DFT results

[HSE] near-interface V_C for SiO2 on polar-face 4H-SiC (model 3), 5.8 Å into the 4H-SiC from interface 2, the C face, (000-1), of 4H-SiC against SiO2, at a site bonded to 4 Si (remark: one site in one model; a metastable level; this method missed its lab check; includes rebonding): vertical -1-to--2 level measured from the valence band maximum of 4H-SiC = 3.58 eV, Franck-Condon relaxation energy in charge state -2 after the vertical transition from -1 = 0.83 eV, vertical -2-to--1 level measured from the valence band maximum of 4H-SiC = 2.17 eV, Franck-Condon relaxation energy in charge state -1 after the vertical transition from -2 = 0.58 eV, configuration coordinate displacement ΔQ for the -1/-2 transition = 3.0 amu^½ Å
[r²SCAN+rVV10 with HSE06 band edges] zinc-blende AlSb, vanadium atom occupying an aluminum lattice site, in the growth that favours it most, with chemical potentials relative to the elements of -0.36 eV for V and -0.36 eV for Al (remark: a lower state may be missing; not checked against measurements): E_form at the VBM (q = +2) = 2.17 eV
[r²SCAN ΔSCF on r²SCAN+rVV10 geometries] pristine TiN(100), C atom (bonded to H and 2 C; one of 3 alike) of intact adsorbed Pt(MeCp)Me3, coverage 0.86 per nm² (remark: not checked against measurements; partly dissociated, with a bond stretched by over 18%): core-level C 1s binding-energy shift (relative to C bonded to H, 2 C and Pt in gaseous Pt(MeCp)Me3, a mean over 3 such atoms, after adding the adsorbate-free surface's work function) = -2.86 eV, initial-state part of the C 1s shift (relative to C bonded to H, 2 C and Pt in gaseous Pt(MeCp)Me3, a mean over 3 such atoms, after adding the adsorbate-free surface's work function) = -1.20 eV, final-state (screening) part of the C 1s shift (relative to C bonded to H, 2 C and Pt in gaseous Pt(MeCp)Me3, a mean over 3 such atoms, after adding the adsorbate-free surface's work function) = -1.66 eV
[r²SCAN] wurtzite GaN, manganese–beryllium complex (Mn_Ga–Be_Ga), charge +1, Cs symmetry: average Be–N bond length over 3 bonds to the defect Be = 1.742 Å, net μ_spin = 2 μB